Calculated properties

DFT-PBEsol gives trimagnesium dibismuthide (Pn-3m, cubic) a formation energy from the elements of -0.1 eV per atom. As measured, Mg3Bi2 (P-3m1) has a formation enthalpy of -36.5 kcal/mol.
DFT-PBEsol gives Co3Ge2S2 (R-3m, rhombohedral) an electronic DOS in a window of about ±0.2 eV centered on the Fermi energy of 0.627 states/eV per atom, a spin polarisation near the Fermi level of 14.12 % and a maximum spin magnetic moment on a single atom of 0.148 Bohr magnetons.
r²SCAN+D3(BJ) predicts that Mg2GeSnO6 (Cc) has a CBM effective mass of 0.39 mₑ.
PET-OMat-S (machine-learned potential) predicts that LaScFe4 (F-43m, cubic) has a cell volume per atom of 16 Å³/atom.
DFT-PBEsol predicts that Sr2ZrPbO6 (P4/mmm, tetragonal) has a cell volume per atom of 15 Å³/atom.
RPBE predicts that AlGaAs2 (P3m1, trigonal) (on the lattice of AlGaP2) (remark: without LO-TO splitting) has an ω_max(Γ) of 391 cm⁻¹.
DFT-PBEsol gives TaMoGeSi3 (Amm2, orthorhombic) (-1.5% biaxial strain in the (001) plane) a largest Mo–ligand distance in the first coordination shell of 2.704 Å and a relative change in the (001) interplanar spacing of 0.691 %.
DFT-PBEsol predicts that Ag3Cu2NiSn2 (Pmm2, orthorhombic) (-0.75% biaxial strain in the (001) plane) has a cell volume per atom of 16 Å³/atom.
PET-OMat-S (machine-learned potential) gives Zr4In2CN (P-3m1, trigonal) a formation energy from the elements of -0.9 eV per atom.
DFT-HSE06 gives a two-dimensional crystal of tungsten(IV) sulfide a computed minimum direct energy gap of 2.521 eV.
DFT-PBEsol predicts that Ni2Pd (P-3m1) has a total magnetic moment per atom of 0.6 μB per atom.
DFT-r2SCAN gives Y2ScInN4 (R-3m, rhombohedral) (+3% biaxial strain in the (10-10) plane) an orientationally averaged effective hole mass (harmonic average) of 0.449 mₑ.